Calculated properties

compound  symmetry  system  theory  remark  result
SiH3CH3* → CH3* + SiH3* step on Si-terminated tetragonal-phase MoSi2(112) at a N(CH3)2 pre-coverage of 4.0 nm⁻²  -  slab area 1.24 × 10⁻¹⁴ cm² per cell  optB88-vdW//rev-vdW-DF2  not checked against measurements; an adsorbed state may be short-lived  reaction energy (each species adsorbed separately) -0.20 eV
fluorinated wurtzite ZnO(10-10) (F coverage 11.9 nm⁻²)  -  Cl atom (in Cl2HSi; bonded to Si; Cl-Si 2.03 Å) of reacted SiHCl3 (split into Cl2HSi (on O) and Cl (on Zn)), adsorbate coverage of 0.75 per nm²  r2SCAN ΔSCF on r2SCAN+rVV10 geometries  its lab check passed, but had no case like this; the surface is metastable, as it has a lower form; other products may be lower  core-level Cl 2p3/2 binding energy (from the vacuum level of the adsorbate-free surface, calibrated to one measured line) 206.70 eV
α-cristobalite SiO2(101) with 4.9 single silanols per nm²  -  band of the O-H stretch of weakly hydrogen-bonded OH bonded to Si (the lower in wavenumber of 2 such; 2 modes per cell) at the reacting site before the step O-SiMe3* + Sn(NMe2)4 → O-Sn(NMe2)3* + SiMe3(NMe2) (earlier: SiMe3(NMe2) binds at O-H and loses NMe2 as HNMe2), 1.6 nm² cell  r2SCAN+rVV10  such values missed their lab check in r2SCAN+rVV10  harmonic wavenumber (intensity-weighted mean) 3696 cm-1; harmonic wavenumber with D in place of H 2691 cm-1
HfO2  Pca21  Al on Hf's site next to Ta on Hf's site, charge -1, spin 1/2, about C1 symmetry, nucleus: Hf with 7 O at 2.08 to 2.26 Å, 3.36 Å from the atom with the most spin  HSE06  hardly checked against measurements for such a metal; the electron may be partly the host's own; the isotropic part lacks core polarization  principal ¹⁷⁷Hf hyperfine value (smallest in size) 13.1 MHz; principal ¹⁷⁷Hf hyperfine value (middle in size) 14.1 MHz; principal ¹⁷⁷Hf hyperfine value (largest in size) 14.7 MHz
amorphous Ga-Zn oxide (Ga:Zn = 2:1)  -  Ga atom (with a share of the trapped electrons; neighbours O at 1.90, 1.98, 2.03 and 2.18 Å; nearest metal Ga at 2.53 Å; 1.55 Å from the defect) at an O vacancy with one H 2.6 Å away (charge -1; as H on metal; the missing O was bonded to 3 Ga; the metals nearest to the vacant site are Ga at 1.4 Å, Ga at 1.6 Å, Ga at 2.2 Å, Ga at 3.4 Å and Zn at 3.4 Å)  HSE06 ΔSCF on r2SCAN geometries  not checked against measurements; a learned potential made the glass; metals trap two of the electrons; without the cell's charged background, about 0.2 eV higher per unit of positive charge  core-level Ga 2p binding-energy shift (relative to its element's mean in the defect-free film) -0.46 eV
the aqueous reaction HF + Cd(OH)(TeH)(H2O)2 → CdF(OH)(H2O)2 + TeH2  -  undissociated molecules at 1 mol/L in pure water, no explicit solvent  r2SCAN-D4/SMD//B3LYP-D4  checked against only a few measurements; the continuum hydrates HF too weakly  Gibbs energy of reaction at 25 °C 55.6 kJ/mol
HF2⁻-mediated Mo–O bond scission in the MoO3 model cluster MoO2(OH)-OMoO2OH in water  -  microsolvated with 1 extra explicit H₂O, c(etchant) = 1 mol L⁻¹, new group adds to the metal first  LC-ωPBE-D3(BJ)/SMD//B3LYP-D4  this method missed its lab check; includes the metal's uptake of water; the metal may hold too few waters; with so few waters the separated reactants lie too high, so the etchant seems too reactive; forms with a further bridge, which can be much lower, were left out  Gibbs energy of the product complex relative to the separated reactants (25 °C) -32.8 kJ/mol
reaction TiCpCl3(g) + 7/4 Si2H6(g) → TiSi2(s) + CpH(g) + 3/2 SiCl2(g) + 19/4 H2(g)  -  -  ωB97M(2) with measured sublimation enthalpies and rev-vdW-DF2's formation energy of the solid  the same calculation in ωB97M-V missed its lab check  reaction enthalpy at 298 K 2.03 eV
In-Ga-O in the amorphous phase (In:Ga at. ratio 1:5)  -  Ga atom (bonded to 4 O; 3.33 Å from the defect) at an O vacancy holding two H (charge 0; as two H on metals; the missing O was bonded to 3 Ga; nearest metals Ga at 2.0 Å, Ga at 2.1 Å, Ga at 2.5 Å, Ga at 3.4 Å and In at 3.5 Å)  r2SCAN  not checked against measurements; a learned potential made the glass; with the core hole its sign may differ  initial-state Ga 1s binding-energy shift (relative to its element's mean in the defect-free film) 0.27 eV; initial-state Ga 1s binding-energy shift (relative to the same atom without the defect) -0.06 eV
amorphous In-Ga-Zn-O (In:Ga:Zn = 1:2:1)  -  O atom (bonded to 2 Ga and 1 Zn; 2.64 Å from the defect) at interstitial H (charge -1; as H on metal; nearest metals Ga at 1.6 Å, In at 2.1 Å, Zn at 2.9 Å, Zn at 3.4 Å and Zn at 3.4 Å)  r2SCAN  such values missed their lab check; a learned potential made the glass; usually not the lowest form at this charge; includes a lasting rearrangement of the glass  quadrupole coupling C_Q of ¹⁷O 4.64 MHz; field-gradient asymmetry η 0.84
gaseous TaF5(thf)  -  name: pentafluoro(tetrahydrofuran)tantalum  G0W0@ωB97X-D3(BJ)//ωB97X-D3(BJ)  not checked against measurements  binding energy of occupied level 19 (counted from the highest, with levels of like energy grouped) 21.1 eV; binding energy of occupied level 20 (counted from the highest, with levels of like energy grouped) 25.2 eV; binding energy of occupied level 21 (counted from the highest, with levels of like energy grouped) 26.3 eV; binding energy of occupied level 22 (counted from the highest, with levels of like energy grouped) 33.6 eV; binding energy of occupied level 23 (counted from the highest, with levels of like energy grouped) 35.4 eV; binding energy of occupied level 24 (counted from the highest, with levels of like energy grouped) 36.3 eV
In-Ga-O in the amorphous phase (In:Ga at. ratio 1:2)  -  O atom (bonded to 3 Ga; 3.13 Å from the defect) at an O vacancy (charge 0; the missing O was bonded to 2 In and 2 Ga; nearest metals In at 1.8 Å, Ga at 2.1 Å, Ga at 2.1 Å, In at 2.6 Å and Ga at 3.3 Å)  LAK on r2SCAN geometries  such values missed their lab check; a learned potential made the glass  quadrupole coupling C_Q of ¹⁷O 4.82 MHz